DFT results

- SiHBr3 adsorbed on Si-terminated C49-TiSi2(021) (axes a < c < b): optB88-vdW//rev-vdW-DF2 (remark: the same calculation in rev-vdW-DF2 missed its lab check on binding energies) G_ads (harmonic), 10 Pa, 200 °C 0.75 eV, G_ads (harmonic), 10 Pa, 300 °C 1.00 eV, G_ads (harmonic), 10 Pa, 400 °C 1.25 eV